When interstitial H in HgCd4S5 (R3m) is calculated with a hydrogen-like model (on r²SCAN+rVV10's band mass) (remark: a hydrogen-like estimate), the distance of the deepest charge transition level from the closer band edge, calculated with DD-RSH-CAM is 0.01 eV and the EC − ED of interstitial hydrogen (DD-RSH-CAM) is 0.01 eV.
We ran the study of a defect in DD-RSH-CAM (with r²SCAN+rVV10's lattice and size correction) on Ni at an interstitial site (Niᵢ) in ZnCd₂Se₃ (Imm2, No. 44) and found that its distance of the deepest charge transition level from the closer band edge, calculated with DD-RSH-CAM is 0.81 eV.
We ran the study of a defect in DD-RSH-CAM (with r²SCAN's lattice and size correction) on vanadium at an interstitial site in ZnCdHg₂S₄ (I4̄2m, No. 121) and found that its distance of the deepest charge transition level from the closer band edge, calculated with DD-RSH-CAM is 0.87 eV.
When Ag at an interstitial site (Agᵢ) in zincblende SiC is calculated with the study of a defect in DD-RSH-CAM (with r²SCAN's lattice and size correction), the distance of the deepest charge transition level from the closer band edge, calculated with DD-RSH-CAM is 0.40 eV.
When a missing I atom (v_I) in ScI₃ (P6₃/mmc, No. 194) is calculated with the study of a defect in DD-RSH-CAM (with r²SCAN+rVV10's lattice and size correction), the distance of the deepest charge transition level from the closer band edge, calculated with DD-RSH-CAM is 1.00 eV and the anion-vacancy donor transition level below EC calculated with DD-RSH-CAM is 1.00 eV.
When Al at an interstitial site (Alᵢ) in Cd₃TeS₂ (Fdd2, No. 43) is calculated with the study of a defect in DD-RSH-CAM (with r²SCAN+rVV10's lattice and size correction), the distance of the deepest charge transition level from the closer band edge, calculated with DD-RSH-CAM is 0.47 eV.
We ran the study of a defect in DD-RSH-CAM (with r²SCAN+rVV10's lattice and size correction) on Co at an interstitial site (Coᵢ) in HoSeBr (Pmmn, No. 59) (remark: 4f levels left out) and found that its distance of the deepest charge transition level from the closer band edge, calculated with DD-RSH-CAM is 1.16 eV.
We ran the study of a defect in DD-RSH-CAM (with r²SCAN's lattice and size correction) on O vacancy in Ca2MgO3 (P-3m1) and found that its distance of the deepest charge transition level from the closer band edge, calculated with DD-RSH-CAM is 3.64 eV and its anion-vacancy donor transition level below EC calculated with DD-RSH-CAM is 2.57 eV.
When a missing O atom (v_O) in monoclinic TaLaO₄ is calculated with the study of a defect in DD-RSH-CAM (with r²SCAN's lattice and size correction), the distance of the deepest charge transition level from the closer band edge, calculated with DD-RSH-CAM is 1.55 eV and the anion-vacancy donor transition level below EC calculated with DD-RSH-CAM is 1.23 eV.
When the Ga self-interstitial (Gaᵢ) in beta-Ga₂O₃ (C2/m, No. 12) is calculated with the study of a defect in DD-RSH-CAM (with r²SCAN's lattice and size correction), the distance of the deepest charge transition level from the closer band edge, calculated with DD-RSH-CAM is 1.16 eV.